{"compound": "hydroxylated monoclinic ZrO2(-111), with 4.5 bridging OH per nm², carrying the product of O-H* + Ru(dmpd)2 → O-Ru(dmpd)* + Hdmpd", "system": "H2 adsorbed, 1.33 nm² cell", "method": "r2SCAN+rVV10", "remark": "includes a rearrangement of the surface; the precursor's own reaction is doubtful", "d(H_ads–Ru_surf), shortest [angstrom]": 1.73, "maximum H–H bond extension Δr/r_0 in the molecule on adsorption [%]": 18, "q_Bader of the adsorbed molecule [e]": -0.06}
{"compound": "Ru(0001) (clean surface)", "system": "H2 adsorbed on a full inhibitor layer of CF3COOH (bound by CF3COOH → C2O2F3* + ½ H2; 6.3 per nm²), A = 1.57 nm² per cell", "method": "r2SCAN+rVV10", "d(H_ads–Ru_surf), shortest [angstrom]": 1.78, "maximum H–H bond extension Δr/r_0 in the molecule on adsorption [%]": 14, "q_Bader of the adsorbed molecule [e]": 0.04}
{"compound": "Si(100)-(2×1), with one H on each dimer atom, carrying the product of Si-H* + Ru(dmpd)2 → Si-Ru(dmpd)* + Hdmpd (with further changes of bonds)", "system": "H2 adsorbed, A = 1.18 nm² per cell", "method": "r2SCAN+rVV10", "remark": "includes a rearrangement of the surface; the precursor's own reaction is doubtful", "d(H_ads–Ru_surf), shortest [angstrom]": 1.81, "maximum H–H bond extension Δr/r_0 in the molecule on adsorption [%]": 13}
{"compound": "disordered RuO2 layer on Ru(0001), with 3.8 OH per nm² (a model of ruthenium's native oxide)", "system": "H2 adsorbed on a full inhibitor layer of butanethiol (bound by BuSH + OH* → C4H9S* + H2O; 3.8 per nm²), 1.57 nm² cell", "method": "r2SCAN+rVV10", "remark": "a structure isn't fully relaxed; one patch of a glass that a learned potential made", "d(H_ads–Ru_surf), shortest [angstrom]": 1.73, "maximum H–H bond extension Δr/r_0 in the molecule on adsorption [%]": 13, "q_Bader of the adsorbed molecule [e]": 0.06}
{"compound": "TiN(111), with a full layer of O in the places of the next N, and H on one O in three, carrying the product of O-H* + Ru(acac)2(CO)2 → O-Ru(acac)(CO)2* + Hacac", "system": "H2 adsorbed, A = 1.62 nm² per cell", "method": "r2SCAN+rVV10", "remark": "the precursor's own reaction is doubtful", "d(H_ads–Ru_surf), shortest [angstrom]": 2.58, "q_Bader of the adsorbed molecule [e]": -0.01}
{"compound": "non-crystalline Ta₂O₅ (OH coverage 4.7 nm⁻²) carrying the O-Ru(dmpd)* fragment of O-H* + Ru(dmpd)2 → O-Ru(dmpd)* + Hdmpd", "system": "H2 adsorbed, A = 1.27 nm² per cell", "method": "r2SCAN+rVV10", "remark": "one patch of a glass that a learned potential made; the precursor's own reaction is doubtful; the reference surface relaxed to a lower form; the slab has a lower form", "d(H_ads–Ru_surf), shortest [angstrom]": 1.70, "maximum H–H bond extension Δr/r_0 in the molecule on adsorption [%]": 18, "q_Bader of the adsorbed molecule [e]": -0.02}